Formula; Case; Theory; Remark; Activation barrier (from the adsorbed state) [eV]; Transition-state energy (relative to the separated reactants) [eV]; Reverse barrier (from the adsorbed products) [eV]
otherwise clean InSb(110) surface; "reaction AsH2C(CH3)3(g) + CH3* → AsHC(CH3)3* + CH4(g) (exchange with a surface group; the molecule's H atom bonds to the surface group's C atom, and the rest of the molecule stays on the surface) at a surface In atom, with an H-terminated Sb neighbour, 1.80 nm² supercell"; rev-vdW-DF2//r2SCAN+rVV10; not checked against measurements; 1.06; 0.31; 1.48